Simulation summary

Task: estimate the PBEsol result for random substitution of tungsten by titanium in W (wolfram) [Im-3m, cubic] (12.0 per 100 lattice sites).
Answer: shortest Ti–Ti distance 2.73 Å, closest Ti···W contact 2.70 Å and shortest W–W distance 2.68 Å